Calculated properties

PBE+D3(BJ) run on TiSnSe4 [P2/m], 2D form, 2-layer finished: work function Φ = 5.7 eV